DFT results

(0001)-oriented NiTa3S6 surface (space group P6322, No. 182), top layer 3 S, then 3 Ta | r²SCAN | work function: 5.99 eV
Sc2(CN2)3 (space group R-3c, No. 167), interstitial lithium atom (Li(i)) | r²SCAN with HSE06 band edges (remark: further charges may be stable) | zero phonon line (hole capture at charge 0): 4.06 eV
olivine-type MgAl2S4, lithium substituting for magnesium (Li(Mg)) | r²SCAN with HSE06 band edges | emission width at 300 K (electron capture at charge 0): 0.50 eV
YIr2B2 (space group Fddd), (111) surface, ending in Y over B | r²SCAN | tensile surface stress averaged over directions: 0.8 N/m
luzonite-type InGa3P4 (space group P-43m, No. 215) | r²SCAN | energy above hull: 25 meV/atom | cohesive energy: 3.52 eV/atom | density: 4.31 g/cm³
Ac3Si2S8I (space group C2/c, No. 15), nitrogen substituting for sulfur (N(S)), crystallographic site 8f, atomic coordinates (0.15, 0.1, 0.85) | DD-RSH-CAM (remark: further charges may be stable) | transition level above valence band (0/-1): 1.22 eV | transition level below conduction band (0/-1): 3.40 eV
(100)-oriented pyrite-type MnTe2 surface, top layer Te, then Mn | r²SCAN+rVV10 | moment within spheres of topmost atoms (Mn): 4.34 μB
SrCu2O3 (space group Cmmm), (101) surface, ending in SrCu2O3 over SrCu2O3 | r²SCAN | outer atoms move out from slab middle (Cu): -0.20 Å | outer atoms move out from slab middle (Sr): -0.06 Å
(105)-oriented Ba5TeSe4 surface (space group Immm, No. 71), top layer Ba5TeSe4, then Ba5TeSe4 | r²SCAN+rVV10 | filled surface states above valence top: 0.10 eV | tensile surface stress averaged over directions: 0.6 N/m
Ca4BiPO (space group I4/mmm), random alloy | r²SCAN+rVV10 | formation energy: -1.82 eV per atom
C12H16CaK2N12O16 (space group C2/m, No. 12), oxygen-on-nitrogen antisite (O(N)), 4g site at (0, 0.15, 0) | r²SCAN+rVV10 with HSE06 band edges | unpaired electrons (charge +1): 0.00 | unpaired electrons (charge -1): 0.00 | unpaired electrons (charge -2): 1
(01-11)-oriented Fe2ScF9 surface (space group P-3m1, No. 164), top layer half a plane of F, then Fe2ScF6, from the bulk band edges | r²SCAN+U | ionization potential: 10.70 eV
(10-10)-oriented YAuIn surface (space group P-62m, No. 189), top layer half a plane of YAuIn, then In | r²SCAN | surface energy: 1.33 J/m²
(110)-oriented Al2GeSe surface (space group I-42d, No. 122), top layer Al2GeSe, then Al2GeSe, from the bulk band edges | r²SCAN | electron affinity: 3.75 eV
Sr2Zr7O16 (space group R-3), Zr on Sr's site | DD-RSH-CAM | transition level above valence band (+2/0): 5.20 eV | transition level below conduction band (+2/0): 1.62 eV
α-Al2O3 (space group R-3c), C on Al's site next to Ga on Al's site | PBE0 (remark: C_Al–Ga_Al(-5) can rearrange into a lower defect; C_Al–Ga_Al(-5) has rearranged away from the named sites; the host may rearrange around C_Al–Ga_Al(-5); some electrons of C_Al–Ga_Al(-5) may be the host's own; C_Al–Ga_Al(-5) may not be converged; the host may rearrange around C_Al(-3); some electrons of Ga_Al(-2) may be the host's own) | binding energy (positive if they attract) (C_Al(-3) + Ga_Al(-2) → C_Al–Ga_Al(-5)): 1.58 eV